First-principles data

crystal & symmetry & case & measured & method & result \\
\hline
MoNi & Pmma & on the lattice of MoPt & - & r²SCAN & mean distance to the nearest neighbour 2.716 Å; mean distance from the Ni site to its 12 nearest neighbours 2.770 Å \\
Nb$_3$B$_4$ & No. 71 & strained +4.5% in shear between [010] and [001] & - & r²SCAN & mean distance to the nearest neighbour 2.056 Å; shortest distance from B to its first shell of neighbours 1.808 Å; longest distance from B to its first shell of neighbours 1.843 Å \\
SiAsS & No. 2 & uniaxial [100] strain of +2.4%, laterally clamped & - & HSE06+D3 & mean distance to the nearest neighbour 2.228 Å; shortest distance from As to its first shell of neighbours 2.392 Å; longest distance from As to its first shell of neighbours 2.469 Å \\
OsSi$_4$As$_4$ & No. 1 & in the OsSi$_4$P$_4$ lattice & - & r²SCAN & mean distance to the nearest neighbour 2.277 Å; mean distance from the As site to its 4 nearest neighbours 2.340 Å \\
tungsten diphosphide & No. 71 & in the TaP$_2$ lattice & - & r²SCAN & mean distance to the nearest neighbour 2.463 Å; mean distance from the W site to its 8 nearest neighbours 2.584 Å \\
Sr2HfPtO6 & C2/m & +3% biaxial strain in the (001) plane, other dimensions held & - & r²SCAN & mean distance to the nearest neighbour 2.158 Å; shortest distance from Pt to its first shell of neighbours 2.042 Å; longest distance from Pt to its first shell of neighbours 2.046 Å \\
LiCa$_2$SrBa & No. 123 & in the BaSrCa$_2$Cu lattice & - & r²SCAN & mean distance to the nearest neighbour 3.213 Å; mean distance from the Li site to its 6 nearest neighbours 2.979 Å \\
AlGaScN$_3$ & No. 44 & uniaxial [010] strain of +1.5%, laterally clamped & - & PBEsol & mean distance to the nearest neighbour 2.070 Å; shortest distance from N to its first shell of neighbours 2.032 Å; longest distance from N to its first shell of neighbours 2.206 Å \\
Sn4STe3 & R-3m & on the lattice of Pb4STe3 & - & r²SCAN & mean distance to the nearest neighbour 3.172 Å; mean distance from the Sn site to its 6 nearest neighbours 3.198 Å \\
RbLiO & P4/nmm & on the lattice of KLiO & - & PBEsol & mean distance to the nearest neighbour 2.248 Å; mean distance from the Rb site to its 8 nearest neighbours 2.738 Å \\
AuKRbAs & No. 11 & in the RbKAgAs lattice & - & r²SCAN & mean distance to the nearest neighbour 2.991 Å; mean distance from the Au site to its 2 nearest neighbours 2.519 Å \\
FeBaO$_3$ & No. 221 & biaxially strained by -2.25% in the (001) plane, cell otherwise fixed & - & PBEsol & mean distance to the nearest neighbour 2.065 Å; shortest distance from O to its first shell of neighbours 1.899 Å; longest distance from O to its first shell of neighbours 1.942 Å \\
ScRu3B2 & P6/mmm & on the lattice of LuRu3B2 & - & r²SCAN & mean distance to the nearest neighbour 2.313 Å; mean distance from the Sc site to its 20 nearest neighbours 3.108 Å \\
VCr & Pm-3m & on the lattice of VMo & - & r²SCAN & mean distance to the nearest neighbour 2.650 Å; mean distance from the Cr site to its 8 nearest neighbours 2.650 Å \\
MgTe & F-43m & on the lattice of MnTe & - & r²SCAN & mean distance to the nearest neighbour 2.763 Å; mean distance from the Mg site to its 4 nearest neighbours 2.763 Å \\
spinel CuGa2O4 & Fd-3m & - & a = 8.31 Å (spinel) & r²SCAN & mean distance to the nearest neighbour 1.975 Å; lattice constant a 8.321 Å; mean distance from Ga to its 6 nearest neighbours 1.988 Å \\